Simulation summary

At the PBEsol level, the band of the rock of CH3 bonded to N (the 4th highest in wavenumber of 4 such; 3 modes per cell) at the reacting site after the step Hf-O-H* + SiH(NMe2)3 → Hf-O-SiH(NMe2)2* + HNMe2 (earlier: HfCl4 binds at O-H and loses Cl as HCl, then H2O replaces the grafted group's Cl with OH, releasing HCl (three times)) on Q³ α-cristobalite SiO2(101) surface (4.9 SiOH nm⁻²) (cell covering 1.6 square nanometres) (remark: not checked against measurements; the product may have lower forms; rough, from few k-points) shows an IR band intensity per simulation cell (sum over both field directions parallel to the surface) of 1.4 km/mol.